rhombohedral La3Th2C3 (space group R-3m)
functional: r²SCAN+rVV10
remark: the magnetic order is undecided
largest atomic magnetic moment: 0.20 Bohr magnetons
magnetization: 0.00 T
absolute value of the spin polarization at E_F: 0.0 %
energetic preference for ferromagnetism over the lowest-lying alternative ordering: -1.3 meV per magnetic atom

hexagonal Ba2NiSi (space group P-6m2)
functional: r²SCAN
largest atomic magnetic moment: 0.22 Bohr magnetons
magnetization: 0.03 T
absolute value of the spin polarization at E_F: 12 %
energetic preference for ferromagnetism over the lowest-lying alternative ordering: 3.6 meV per magnetic atom